Computed values

EuPdP in P6$_3$/mmc, #194 by DFT (r2SCAN) => magnetization 1.26 T, electron spin polarisation at ε$_F$ 83 %
NaSnSb in P6$_3$mc, #186 by hybrid DFT (HSE06) => calculated bandgap 0.1 eV
Li$_3$GdSb$_2$ in P$\bar{3}$m1, #164 by hybrid DFT (HSE06) => calculated bandgap 0.2 eV
Sr$_2$Pd$_3$AsP$_2$ in Immm, #71 by DFT (r2SCAN) (remark: metallic, and in good metals electrons carry most of the heat) => K/μ 2.11, longitudinal speed of sound 4.82 km/s, shear wave velocity 2.60 km/s, Debye sound velocity v$_D$ 2.90 km/s, Debye temperature 319 K, κ$_{min}$ 0.76 W/m-K